DFT results

ωB97M-V//ωB97X-D3(BJ) predicts that gaseous La(iPrCp) (name: (isopropylcyclopentadienyl)lanthanum) (remark: a ground state's spin is unsure; spin-contaminated; not a one-electron transition, so may not be a spectrum's first strong band) has a cation relaxation energy (E_rearranged − E_neutral geometry) of -0.20 eV. r²SCAN+rVV10 gives the reaction N-H* + Si(OEt)4 → N-Si(OEt)3* + EtOH (first ligand exchange) on β-Si3N4(0001) with 6.0 NH2 and 6.0 NH per nm² (1.50 nm² cell) a d(H–O) at the TS (bond formed) of 1.36 Å, a d(Si–N) at the TS (bond formed) of 1.81 Å, a d(N–H) at the TS (bond cleaved) of 1.16 Å, a d(Si–O) at the TS (bond cleaved) of 2.24 Å and a lower bound on the imaginary mode frequency at the first-order saddle point of 559 1/cm. harmonic transition-state theory on rev-vdW-DF2 gives the Mo(321)-mediated fragmentation of Al(CH3)* into Al* and CH3* (remark: this method missed its lab check on barriers) a log10 of the forward rate constant in s⁻¹ at 200 °C of 11.6, a log10 of the forward rate constant in s⁻¹ at 300 °C of 11.8, a log10 of the forward rate constant in s⁻¹ at 400 °C of 11.9 and a log10(k_rev/s⁻¹) at 300 °C, per site at unit coverages of 7.4. scalar-relativistic r²SCAN gives an isolated pair of neutral Tc and Bi atoms (lowest electronic state found, classical scattering by the repulsive part of the potential, Bi striking Tc at rest, by laboratory energy) (remark: not checked against measurements) a cross-section for nuclear stopping at an energy of 313 eV of 796 eV Å², a cross-section for nuclear stopping at an energy of 940 eV of 1530 eV Å², a cross-section for nuclear stopping at an energy of 3134 eV of 2910 eV Å² and a cross-section for nuclear stopping at an energy of 9403 eV of 4880 eV Å². RPBE//rev-vdW-DF2 gives cyclo[CH(SiI2)CHCHCHCH]* → Cp* + SiI2* on Ni-terminated δ-Ni2Si(100) (* = adsorbed, axes b < a < c) a forward activation barrier from the adsorbed reactant of 1.29 eV. r²SCAN-D4//ωB97X-D3(BJ) gives the gas-phase dissociative ionization e⁻ + Hf(OMe)3(SMe) → Hf(OMe)2(SMe)⁺ + OCH3 + 2 e⁻ (remark: not checked against measurements) a minimum energy thermochemically required for the reaction at 0 K of 11.01 eV. ωB97M-V//r²SCAN+rVV10 predicts that the reaction Si-H* + HfCp2Me2 → Si-Me* + HfH(C5H5)2Me (HfCp2Me2 = bis(cyclopentadienyl)dimethylhafnium) on Si(100)-(2×1), with one H on each dimer atom (1.18 nm² cell) (remark: not checked against measurements) has an E(adsorbed products) − E(separated reactants) of -0.82 eV, an overall energy change of reaction from isolated reactants to isolated products of -0.19 eV and an energy required to desorb the gaseous product of 0.63 eV. HSE06 gives a Mg interstitial defect in 2H-molybdenum diselenide (with the pure elements as reservoirs) (remark: a lower state may be missing; not checked against measurements) a defect formation energy E^f for a mid-gap Fermi level of 0.49 eV, a favored charge state for the Fermi level at the gap center of 2 e, a formation energy (charge +2, Fermi level at VBM) of -0.92 eV, a formation energy (charge +1, Fermi level at VBM) of 0.07 eV and a formation energy (charge 0, Fermi level at VBM) of 1.27 eV. r2SCAN gives Cl substituting for Si at the coincidence interface of B20 CoSi(001) with N-terminated TiN(111) (substituting on the most open Si site, one solute atom per 1.15 nm², matched at 6:15 surface cells, rotated by 0°, TiN strained by 1.5% and -2.4%) (remark: not checked against measurements; an idealized interface, with no sites tried inside the TiN; the host has moments that may be an artifact; the interface was relaxed in a higher electronic state) an impurity segregation energy with respect to a substitutional lattice site in bulk CoSi (negative if bound) of -1.96 eV. r2SCAN gives the Cu adatom on Al-terminated θ-CuAl2(110) (top atoms shifted to the lowest form found in the cut's own cell) (remark: not checked against measurements) an effective formation energy E_f,eff at T = 300 °C, referenced to the stoichiometric bulk of 0.48 eV. r²SCAN ΔSCF on r²SCAN+rVV10 geometries gives a C atom (in C11H13Hf; bonded to 3 H and Hf) of reacted HfCp2Me2 (split into C11H13Hf (on O) and CH3 (on Si)) on dried a-SiO2 slab with a free OH coverage of 1.4 nm⁻² and strained Si exposed at the surface (coverage 0.69 per nm²) (remark: not checked against measurements; one small patch, and a learned potential made the glass; the surface is metastable, as it has a lower form; other products may be lower) a core-level C 1s binding-energy shift (relative to C bonded to 3 H and Hf in gaseous HfCp2Me2) of 0.14 eV, an initial-state part of the C 1s shift (relative to C bonded to 3 H and Hf in gaseous HfCp2Me2) of 0.68 eV and a final-state (screening) part of the C 1s shift (relative to C bonded to 3 H and Hf in gaseous HfCp2Me2) of -0.54 eV. r²SCAN+rVV10 gives Y,Ge-codoped m-Hf0.5Zr0.5O2 (P21/c), 12.5% Y and 6.25% Ge per cation site, compensating V_O on 3.12% of O sites (stress-free, one quasi-random Hf13Zr13Y4Ge2O62 cell) an effective coordination number around Y of 6.3, a d_mean(Y), bond length of 2.252 Å, an effective coordination number around Hf of 6.5, a d_mean(Hf), bond length of 2.117 Å, an effective coordination number around Zr of 6.6 and a d_mean(Zr), bond length of 2.140 Å. r2SCAN predicts that silicon replacing gallium at the intrinsic stacking fault on the (111) plane in gallium nitride (GaN) (space group F-43m) (charge +1) (remark: not checked against measurements) has a dopant segregation energy at the site closest to the fault plane, taken from the side of the polar fault with the lower dopant energy, negative values meaning segregation is favored of 0.093 eV and a minimum segregation energy over sites near the planar fault, for the side of the polar fault on which the defect has the lower energy, negative if bound to the fault of 0.006 eV. harmonic transition-state theory on optB88-vdW//rev-vdW-DF2 gives the reaction CH3N(a) → CH2N(a) + H(a) on IrSi(011), Si termination, b < a < c axis convention (remark: the same calculation in rev-vdW-DF2 missed its lab check on barriers) a log10 of the forward rate constant in s⁻¹ at 200 °C of 8.5, a log10 of the forward rate constant in s⁻¹ at 300 °C of 9.2, a log10 of the forward rate constant in s⁻¹ at 400 °C of 9.7 and a log10(k_rev/s⁻¹) at 300 °C, per site at unit coverages of 6.2. scalar-relativistic ωB97M-V predicts that a neutral Tc atom interacting with a neutral W atom in vacuum (lowest electronic state found, classical scattering by the repulsive part of the potential, by centre-of-mass energy) (remark: not checked against measurements) has a σm at 100 eV of 4.62 Å², a σm at 300 eV of 3.19 Å², a σm at 1000 eV of 1.92 Å² and a σm at 3000 eV of 1.08 Å². r2SCAN gives a H interstitial defect neighboring a Mg substitutional on Al in sapphire (alumina) (in its lowest form at each charge) (remark: the pair may not be bound; not checked against measurements) a ΔV_rel (q = -2, EF = EV) of 10.5 Å³, a relaxation volume of the defect with charge -2, electron chemical potential at the CBM of -5.4 Å³, a slope of defect formation energy vs. (001) biaxial tensile strain, charge state -2, Fermi level at VBM of -575 meV/%, a rate of change of the formation energy with uniaxial-stress tensile strain along [100], q = -2, Fermi energy at the valence band edge, lowest value over orientations of -227 meV/% and a formation energy change per unit tensile strain under [100] uniaxial stress, highest value over orientations, q = -2, EF at the valence band maximum of -187 meV/%.